Calculations on Co3IrSi4 (R3, rhombohedral) with PET-OMat-S (machine-learned potential) yield a K0 of 220 GPa.
Calculations on CdGaS2Cl (P2/m, monoclinic) with DFT-PBE (remark: without LO-TO splitting) yield a highest optical phonon frequency at Γ of 361 cm-1.